Computed values

Ga DB (N_3 back-bonds) with added F, Si3N4 on polar Al0.25Ga0.75N, near-interface, 0.6 Å into the Al0.25Ga0.75N from interface 1, the metal face, (0001), of Al0.25Ga0.75N against Si3N4 | HISS (remark: one site in one model; a metastable level in HSE06; the glass itself may hold the carrier; a lower structure may be missing; the passivant also bonds to other atoms; involves a charge at which the stack's own anions bond to each other; the carrier is trapped on other atoms nearby; the same calculation in HSE06 missed its lab check) | +2/+1 trap level above the Al0.25Ga0.75N valence band edge: 0.91 eV
normal spinel MgAl2O4, Sc at the Al position | r2SCAN with HSE06 band edges | only stable charge state q: 0.00 e
monoclinic HfO2 in P21/c, N on O's site next to Nb on Hf's site, charge -1, spin 1/2, on the O site with 4 Hf at a mean 2.20 Å, about C1 symmetry, nucleus: Nb with 6 O at 2.05 to 2.26 Å and 1 N at 2.12 Å, part of the defect and with the most spin | PBEsol on HSE06 geometries (remark: transition-metal guests' couplings missed their lab check; much of the isotropic part may be the PAW potential's error; the PAW potential put a test molecule's isotropic part far off; the orbital term is left out, and may be large) | isotropic part of the ⁹³Nb hyperfine tensor: -142 MHz
α-cristobalite SiO2(101) surface with 4.9 NH2/nm², band of the Si-N stretch of NH2 bonded to Hf and Si (2 modes per cell) at the reacting site after the step N-H* + HfCl4 → N-HfCl3* + HCl, 1.6 nm² cell | PBEsol (remark: not checked against measurements; one of several forms of this termination; the product may have lower forms; rough, from few k-points) | IR intensity per cell summed over both in-plane directions: 230 km/mol
bixbyite In2O3 in Ia-3, W on In's site next to interstitial O, charge +1, C1 symmetry, local vibrational mode: the 3rd highest of 5, mostly of atoms other than the defect's O | r²SCAN (remark: its lab check passed, but had no case like this) | harmonic vibrational frequency: 687 cm⁻¹ | harmonic vibrational frequency with ¹⁸O substituted for ¹⁶O at the defect O atom: 685 cm⁻¹
cubic SrTiO3, Re at the Sr position | G0W0 from r2SCAN + r2SCAN relaxation energies (remark: spin-orbit coupling matters here, and is left out; less sure for a partly filled d or f shell; an unsure finite-size correction; the host's gap is unsure; not converged with the cell's size; not checked against measurements) | transition level (4+/5+) above E_v: 1.27 eV
reaction Ru(EtCp)(dmpd)* + H* → Ru(dmpd)* + EtCpH* on Ru(10-11), EtCpH: 1-ethylcyclopentadiene, dmpd: 2,4-dimethylpentadienyl | harmonic transition-state theory on r2SCAN+rVV10//rev-vdW-DF2 (remark: the same calculation in rev-vdW-DF2 missed its lab check on barriers; the path may rise further; only an estimate, as no saddle converged) | log10 of the site-normalized forward rate constant in s⁻¹ at unit coverages, 200 °C: -0.4 | log10 of the site-normalized forward rate constant in s⁻¹ at unit coverages, 300 °C: 2.2 | log10 of the site-normalized forward rate constant in s⁻¹ at unit coverages, 400 °C: 3.9 | log10 of the backward rate constant in site⁻¹ s⁻¹ at 300 °C and unit coverages: -23.1
zinc blende GaAs in F-43m, no. 216, defect pair of Be at the Ga position and O at the As position, charge -1, spin 1/2, about Cs symmetry, nucleus: O with 1 Be at 1.62 Å and 2 Ga at 2.02 Å, part of the defect, 3.08 Å from the atom with the most spin | HSE06 (remark: this charge is never the stable one) | p-orbital spin population in the atom's PAW sphere: 0.033 electrons
4H-SiC in P63mc, Al on Si's site next to interstitial H, on the quasi-cubic site of Si, net spin 1 μB at charge -1 and 0 μB at charge -2 | DD-r2SCAN (remark: one charge is never the lowest (negative U); the pair isn't bound at some charges; such values missed their lab check) | PL FWHM (0 K, electron capture, initial charge -1): 0.59 eV | emission linewidth at 0 K for hole capture by the -2 charge state: 0.48 eV
the reaction TaCl5* → TaCl4* + Cl* on Al-terminated Al3Ta(110) precovered with 4.3 I per nm², 1.4 nm² cell | harmonic transition-state theory on rev-vdW-DF2 (remark: this method missed its lab check on clean surfaces' barriers; any barrier to entering the layer is left out) | log10(s_r) at 300 °C, with s_r the reactive sticking coefficient without blocking by the layer: -3.3
Pt_i in amorphous Ru72B28, relaxed from the largest voids, mean over sites | RPBE on r2SCAN geometries (remark: not checked against measurements; a learned potential made the glass) | incorporation energy with respect to bulk Pt: 0.79 eV
the reaction Al(CH3)3* + CuI* → Al(CH3)3I* + Cu* on Al/Cu-terminated η2-CuAl(001) (axes b < c < a) | RPBE//rev-vdW-DF2 (remark: this method puts whole depositions too far uphill) | reaction energy at infinite separation of the adsorbed species: 0.58 eV